Formula, Theory, Remark, Result
RbTbS2(10-11) covered by HfN(100), r2SCAN+rVV10 with HSE06 band edges, this method failed a lab check: a barrier's change between two metals on one substrate; 4f levels left out, electron barrier 0.20 eV; hole barrier 2.93 eV
MoSe2(0001)/InGaP2(112) [zincblende (110)] junction, r2SCAN+rVV10 with HSE06 band edges, -, valence offset (film less substrate) 0.22 eV; conduction offset (film less substrate) -0.16 eV
"NaTaO3–KNbO3 heterointerface, strained to KNbO3 (001)", a dielectric-dependent hybrid+SOC, -, hole barrier from the first layer into the second -0.194 eV; calculated first layer's gap 4.049 eV; calculated second layer's gap 2.889 eV
AlSb/InAs0.875Sb0.125 on InAs(110), HSE06+SOC, -, electron barrier from the first layer into the second -1.291 eV; hole barrier from the first layer into the second 0.080 eV; calculated first layer's gap 1.362 eV; calculated second layer's gap 0.151 eV
Gd2BiO2(001) deposited on ZrSe3(001), r2SCAN+rVV10, this method failed a lab check: work of separation, work of separation 2.47 J/m²
monolayer PtTe2 on a TaSe2 electrode, r2SCAN+rVV10, -, unrelaxed work of separation 0.330 J/m²; spacing 3.36 Å; work function of the contact 5.636 eV; change of vacuum level on adding the sheet -0.731 eV
CuS2(110) deposited on Ta5Si3(110), r2SCAN+rVV10, -, work of separation 4.05 J/m²; shortest distance across 2.27 Å; contact potential 1.20 eV
Pnnm CuSe2(101) on P42/mnm IrO2(110), r2SCAN+rVV10, -, work of separation 1.73 J/m²; shortest distance across 1.92 Å; contact potential -0.77 eV
3C-SiC(001)–NbCr2 interface, r2SCAN with HSE06 band edges, this method failed its lab check, electron barrier 0.43 eV; hole barrier 1.80 eV
"CuGaSe2(101)/ZnGeP2(101) junction, fit 2", r2SCAN+rVV10, this method missed its lab check, valence offset (film less substrate) -0.03 eV; conduction offset (film less substrate) -0.86 eV
cubic HfO2(111) deposited on AlGaN2(010) [wurtzite (10-10)], r2SCAN+rVV10, -, work of separation 1.73 J/m²; shortest distance across 1.93 Å; interface dipole 0.00 eV
TaB2(10-11) deposited on NbGe2(0001), r2SCAN+rVV10, -, work of separation 2.98 J/m²; shortest distance across 2.25 Å; contact potential 0.17 eV
Ta(110) deposited on Ge2Sb2Te5(0001), r2SCAN+rVV10, -, shortest distance across 2.73 Å; interface dipole 0.45 eV
Mn3Ir on an a-Al2O3 substrate, r²SCAN, a learned potential made the glass, work function of the parted electrode 4.509 eV; unrelaxed work of separation 2.108 J/m²
AlGaN2(000-1)–Yb3Si5 interface, r2SCAN with HSE06 band edges, this method failed its lab check, electron barrier 1.78 eV; hole barrier 2.40 eV
a-Zr0.9Ti0.1O2–GaN interface, r2SCAN with hybrid band edges, a learned potential made the glass; this method failed a lab check: barrier for electrons, electron barrier 1.267 eV
cubic LaAlO3(110) deposited on PbTi3O7(100), r2SCAN+rVV10, -, work of separation 1.42 J/m²; shortest distance across 1.79 Å; interface dipole 1.45 eV
CaMg2As2(0001)/LuNbO4(010) junction, r2SCAN+rVV10 with HSE06 band edges, -, valence offset (film less substrate) 4.75 eV; conduction offset (film less substrate) 1.39 eV
P-6m2 NbN(10-11) on Pbcn MgNb2O6(100), r2SCAN+rVV10, -, shortest distance across 1.90 Å; interface dipole 0.91 eV
"ZnxMg1−xTe (x = 0.4375)–CdS1−xTex (x = 0.6875) heterointerface, strained to CdS0.3125Te0.6875 (001)", HSE06+SOC, -, electron barrier from the first layer into the second -1.066 eV; hole barrier from the first layer into the second -0.213 eV; calculated first layer's gap 2.430 eV; calculated second layer's gap 1.151 eV
TiN(001)/Si(001) interface, HSE, an idealized interface; the same calculation in r2SCAN failed its lab check, electron barrier 0.68 eV; hole barrier 0.47 eV
SiGe(001)–ZrCu5 interface, r²SCAN, -, interface energy 0.26 J/m²
ZnV2O6(10-1) deposited on XeF2(110), r2SCAN+rVV10, -, work of separation 0.28 J/m²; shortest distance across 2.09 Å; interface dipole 0.69 eV
Cu(001) on Si3N4(0001) (β-silicon nitride structure), r2SCAN+rVV10 with HSE06 band edges, -, electron barrier 3.66 eV